First-principles data

We ran r2SCAN on the (101) surface of NaAlH4 (space group I41/a) and found that its surface energy γ is 0.24 J m-2.